| Formula | Case | Theory | Remark | Atoms-in-molecules (AIM) charge on the La undergoing attack [e] | Bader effective charge of the departing O atom [e] | net Bader charge on the reacting molecule's O [e] | Atoms-in-molecules (AIM) net charge of the transferred hydrogen [e] |
|---|---|---|---|---|---|---|---|
| amorphous La2Si2O7 network | reaction La-O + CH3OH → La-OCH3 + H-O of one molecule with one La-O bond, one 2.64 Å bond taken as typical, La (attacked, 8 O neighbours) and O (leaving, 1 Si and 3 La neighbours at 94°, 98° and 113° to the bond), once reacted | r2SCAN+rVV10 | a learned potential made the glass; other bonds change too | 2.23 | -1.50 | -1.25 | 0.67 |